{"compound": "isolated Ti adatom on Co(0001) at an A step (square microfacet)", "method": "r2SCAN+rVV10", "energy at the lower step edge relative to the terrace [eV]": -0.472}